{"compound": "delta-tungsten mononitride(11-20) surface", "space_group": "P-6m2, #187", "system": "8.6 Å thick", "method": "DFT-PBE", "density of states within about 0.2 eV of the Fermi level [states/eV per atom]": 0.516}